Simulation summary

PET-OMAD-S (machine-learned potential) run on GaAl5As6 in Cm, #8, ε_[100] = -1%, uniaxial finished: strain energy per atom = 0.682 meV/atom, uniaxial stress (tension positive) = -0.942 GPa
GGA-PBE run on GaS in R3m, +3.6% uniaxial strain along [0001] finished: hole conductivity effective mass (directional harmonic mean) = 0.497 m₀
HSE06@PBE run on YGaAl2N4 in C2/m, #12, ε_[100] = -0.5%, uniaxial finished: calculated min. direct gap = 3.215 eV
PW91 run on SiGe in Pmna, +1.5% shear strain between [100] and [010] finished: lowest optical-branch frequency at the BZ center (negative for an imaginary mode) = 72.03 1/cm